DFT results

Formula & Symmetry & System & Method & Remark & Result \\
\hline
SrGe4Se5 & Immm, no. 71 & - & OFR2 & doubtful: it includes the strain energy of another functional's geometry & enthalpy of formation -0.53 eV/atom \\
Hf4CB3 & Pm-3m, no. 221 & - & MS0 & - & density of electronic states g(E) within roughly 0.2 eV on either side of the Fermi level 0.401 states/eV per atom \\
sodium indium chloride NaIn2Cl3 & Immm, no. 71 & - & GGA-PBEsol & doubtful & reciprocal of the direction-averaged inverse hole effective mass 0.642 m_e \\
full-Heusler MnCo2Ge & - & -1.5% biaxial strain parallel to (001) & PET-OMat-S (machine-learned potential) & without LO-TO splitting & highest phonon wavenumber at q = 0 (without LO–TO splitting) 272 cm^-1 \\
intermetallic InCu2Sn4 & R-3m, no. 166 & - & GGA-PBEsol & - & cell volume per atom 22.5 Å^3/atom \\
Mg2Zn2S3Te & Amm2, no. 38 & at p = 4 GPa & r²SCAN & - & total (electronic + ionic) dielectric constant 7.7 \\
MnCo & Pmma & - & HSEsol & - & lowest zone-center optical phonon frequency (negative if imaginary) 167.4 cm^-1 \\
potassium silver tin fluoride KAgSnF6 & P312, no. 149 & - & GGA-PBEsol & - & K_0 23 GPa \\
Ca2PdPt & Fm-3m & - & GGA-PBEsol & - & electron-phonon coupling parameter 0.101; conduction-electron mean free path at room temperature 30.18 nm \\
HgIn4Bi4Se & R3m & - & HSE & - & enthalpy of formation -0.12 eV/atom \\
Y2AlInO6 & Cm & -1% biaxial strain in the (100) plane & r²SCAN & without LO-TO splitting & highest phonon wavenumber at q = 0 (without LO–TO splitting) 749 cm^-1 \\
CsAgPdO2 & C2/m & - & DFT-LDA & doubtful: the gap is so narrow that the bands may be crossed or inverted & calculated direct gap E_g,dir 0.211 eV \\
SrMgSSe & R3m, no. 160 & - & GGA-PBEsol & - & enthalpy of formation -1.70 eV/atom \\
intermetallic Mo2IrRh & Cmmm, no. 65 & - & DFT-LDA & - & calculated bandgap 0.00 eV \\
Cs2Na2SeIBr & I4mm, no. 107 & - & PBEsol0 & - & calculated bandgap 3.82 eV \\
strontium niobium oxide SrNbO2 & R-3m, no. 166 & - & vdW-DF-C09 & - & calculated bandgap 0.00 eV \\
CaPb3Ga4O10 & P1 & - & r²SCAN & without LO-TO splitting & highest phonon wavenumber at q = 0 (without LO–TO splitting) 783 cm^-1 \\
2H-NbS2 & P63/mmc, no. 194 & -2.4% biaxial strain parallel to (0001) & r2SCAN+D3(BJ) & - & cell volume per atom 18.4 Å^3/atom \\
platinum mercury sulfide PtHgS2 & P3m1, no. 156 & - & GGA-PBEsol & without LO-TO splitting & highest phonon wavenumber at q = 0 (without LO–TO splitting) 332 cm^-1 \\
ilmenite NiTiO3 & - & -0.5% strain applied along the [0001] axis & HSE & not the ground state & lowest zone-center optical phonon frequency (negative if imaginary) 192.4 cm^-1 \\
Hf2ZrS5Se & Cm, no. 8 & - & r2SCAN+D3(BJ)-ATM & - & enthalpy of formation -1.83 eV/atom \\
intermetallic MoRuCu & I4mm, no. 107 & using the TaRuCu cell parameters & GGA-PBEsol & - & density of electronic states g(E) within roughly 0.2 eV on either side of the Fermi level 1.157 states/eV per atom; Fermi-surface average of v_F 2.135 10⁵ m/s; intraband plasma frequency ω_p (isotropic average) 3.593 eV; ω_p (basal plane) 3.714 eV; Drude plasma frequency for light polarized along c 3.339 eV; direction-averaged ρλ 10.79 10⁻¹⁶ Ω m² \\
TlZnInI2Br4 & C2, no. 5 & - & HSE & - & cell volume per atom 36.4 Å^3/atom \\
Cs2SeI4 & I4/mmm, no. 139 & -3% biaxial strain parallel to (001) & r²SCAN & - & total (electronic + ionic) dielectric constant 7.0 \\